Computed values

- FER-type zeolite SiO$_{2}$ (Immm): DFT (r2SCAN) mean Bader charge (Si) 3.37 e, mean Bader charge (O) -1.69 e
- Ba3 Pd2 Sn4 (C2/m): DFT (r2SCAN) interband ε2 (3 eV) 9.0, interband ε2 (5 eV) 5.6
- LaNiGa2 (Cmmm): DFT (r2SCAN) states at the Fermi level 0.64 per eV per atom
- CuRuTaO6 (P42nm): r2SCAN shifted to the HSE06 gap refractive index at long wavelengths 3.49, electronic permittivity 12.2, refractive index at 589 nm 1.84, birefringence at long wavelengths 0.239, birefringence at 589 nm 0.729, onset of direct absorption at 1 per μm 1.63 eV
- Cs1 F3 Rb1 (Cm): r2SCAN shifted to the HSE06 gap onset of direct absorption at 1 per μm 3.23 eV, calculated onset above band gap 0.00 eV, onset of direct absorption at 10 per μm 3.36 eV, direct absorption at 589 nm 0.00 per μm, efficiency of an ideal solar cell 0.5 μm thick by direct absorption 2.4 %
- AgAs2O6 (C2/m): DFT (r2SCAN) energy of formation -1.04 eV per atom
- Ca1 Cl6 K1 Mn1 (C2/c): r2SCAN+U+rVV10 shifted to the HSE06 gap refractive index at 589 nm (at 36° from a) 1.64, refractive index at 589 nm (at 39° from c) 1.86, refractive index at 589 nm (along b) 1.91
- Au1 In2 Ir2 La5 (P4/mbm): DFT (r2SCAN) permittivity at 633 nm (ε1) -2.5, permittivity at 633 nm (ε2) 16
- HfCoGa5 (P4/mmm): DFT (r2SCAN) resistivity times mean free path along worst axis 30.9 ×10⁻¹⁶ Ω m²
- TaNbGe2As2 (P4mm): DFT (r2SCAN) mean interband ε2 from 800 to 2500 nm 14
- Ag2 La1 Zn9 (R$\bar{3}$m): DFT (r2SCAN) electrons per atom (filled shells, La 5d) 3.3, band centre from the Fermi level (filled shells, La 5d) -2.77 eV, electrons per atom (filled shells, La 4f) 0.2, band centre from the Fermi level (filled shells, La 4f) -1.91 eV, electrons per atom (filled shells, Ag 4d) 9.9, band centre from the Fermi level (filled shells, Ag 4d) -4.95 eV
- K3U2NpO9 (P-3m1): hybrid DFT (HSE06) calculated least direct gap 3.10 eV